According to r2SCAN-D4//ωB97X-D3(BJ), dissociative electron ionisation of an isolated RuFCl3 molecule into RuCl3⁺, atomic fluorine and 2 outgoing electrons (remark: not checked against measurements; a ground state's spin is unsure) has a thermochemical threshold energy at 0 K of 12.62 eV.